First-principles data

Calculations on NbNi6Al (No. 123) with r2SCAN yield a DOS at EF of 0.15 per eV per atom.
With r2SCAN, we obtain for Sr3Pt4Ga2 (No. 12) a DOS at EF of 0.34 per eV per atom.
With r2SCAN, we obtain for Pt3CuSi5 (No. 15) a DOS at EF of 0.27 per eV per atom.
With r2SCAN, we obtain for Ba5Pd2Au5 (No. 12) a DOS at EF of 0.52 per eV per atom.
Calculations on Ba4AuGa (No. 123) with r2SCAN+rVV10 yield a DOS at EF of 0.73 per eV per atom.
With r2SCAN, we obtain for La2MgIr3Sn4 (No. 115) a DOS at EF of 0.59 per eV per atom.
Calculations on Pd2RuO6 (No. 136) with r2SCAN yield a DOS at EF of 0.43 per eV per atom.
With r2SCAN, we obtain for LuPt2Si2 (No. 129) a DOS at EF of 0.45 per eV per atom.
With r2SCAN, we obtain for La3Au2 (No. 139) a DOS at EF of 0.89 per eV per atom.
With r2SCAN, we obtain for MgZrZn11 (No. 12) a DOS at EF of 0.25 per eV per atom.
With r2SCAN+rVV10, we obtain for NbPtSe4 (No. 8) a DOS at EF of 0.63 per eV per atom.
Calculations on Mg2Zn5 (No. 72) with r2SCAN yield a DOS at EF of 0.25 per eV per atom.
With r2SCAN, we obtain for Y5ZrIr6 (Immm) a DOS at EF of 0.37 per eV per atom.
Calculations on ZnPtRh2O6 (No. 65) with r2SCAN yield a DOS at EF of 0.48 per eV per atom.
With r2SCAN, we obtain for Sr2CuZn4Si3 (No. 115) a DOS at EF of 0.28 per eV per atom.
Calculations on Ni2RuInC (No. 123) with r2SCAN yield a DOS at EF of 0.47 per eV per atom.